Simulation summary

When thermal ALD of Rh on Rh(111) from Rh(EtCp)(chd), then CH3CH2OH (doses: 10 Pa for 2 s then 100 Pa for 10 s, with 5 s purges, chd: 1,3-cyclohexadiene) is calculated with a mean-field microkinetic model on RPBE//rev-vdW-DF2 (worse than guessing on published processes) (remark: this model missed its lab check; the model has no sink for the precursor's carbon, so any that stays limits growth; no growth of Rh, with solid C favoured; that may be false, as this functional puts deposition too far uphill), the net growth per cycle (GPC) of Rh at 400 °C is 0.00 atoms/nm².